[r2SCAN] LiAs3O8 (space group C2/m), -3% biaxial strain in the (001) plane: mean in-plane stress, positive in tension = -8.327 GPa